DFT results

Ta5NbRh2 (P-4m2), neutral Ta vacancy (site 1 of 2), 32-atom cell; r2SCAN meta-GGA; density of states within about 0.4 eV of the Fermi energy 0.699 states/eV per atom
Ti4MnAu3 (P4/mmm), neutral titanium-on-gold antisite (12-fold site), 32-site supercell; DFT (PBEsol); density of states within about 0.4 eV of the Fermi energy 1.037 states/eV per atom; spin polarisation near the Fermi level -0.34 %
ZrWN (P4/nmm), substitutional phosphorus on the nitrogen site, site fraction 1/8; HISS; density of states within about 0.4 eV of the Fermi energy 0.543 states/eV per atom
Ca2RhPt3 (R-3m), substitutional iridium on the platinum site, site fraction 1/12; r2SCAN meta-GGA; density of states within about 0.4 eV of the Fermi energy 0.446 states/eV per atom
RuSn2 (I4/mcm); DFT (PBEsol); density of states within about 0.4 eV of the Fermi energy 0.665 states/eV per atom
Ti12InSn3 (Pmmm), neutral titanium monovacancy (site 1 of 5), 32-site supercell; HSE12; density of states within about 0.4 eV of the Fermi energy 0.862 states/eV per atom
TiWMo2Si8 (P4/mmm), neutral silicon monovacancy (next to 1 Mo, 5 Si and 4 Ti), 48-site supercell; DFT (PBEsol); density of states within about 0.4 eV of the Fermi energy 0.305 states/eV per atom
MgZnGa (C2/m), neutral interstitial argon atom, 24-site supercell; DFT (PBEsol); density of states within about 0.4 eV of the Fermi energy 0.320 states/eV per atom